Calculated properties

unsupported (101) nanosheet comprising 6 cationic layers of t-HfO₂ (P42/nmc), Miller indices based on a 3.6 × 3.6 × 5.2 Å unit cell, unpassivated, 1 Ca_Hf + 1 V_O per 45 Å² cell, Ca in the surface cation layer by one-shot HSE06 on r2SCAN+rVV10 orbitals and geometries (remark: the same calculation in r2SCAN+rVV10 missed its lab check; includes the doped film's leaving its phase; the doped film is only metastable with the dopants in the middle) -> segregation energy from the film's middle (negative if favorable) -2.513 eV per Ca